Simulation summary

## SrCaLa4In2N2 (I4/mmm)
LDA (VWN) results
theoretical band gap: 0.0 eV